DFT results

α-cristobalite SiO2(101) slab bearing 4.9 single silanols (≡Si-OH) per square nanometer of surface, band of the O-H stretch of OH bonded to Hf and Ti (one mode per cell) at the reacting site after the step Hf-O-H* + TiCl4 → Hf-O-TiCl3* + HCl (earlier: HfCl4 binds at O-H and loses Cl as HCl, then H2O replaces the grafted group's Cl with OH, releasing HCl (three times)), cell area 1.6 nm² by DFT (PBEsol) (remark: not checked against measurements; the product may have lower forms) -> absolute IR intensity A per cell (E-field perpendicular to the surface) 2.4 km/mol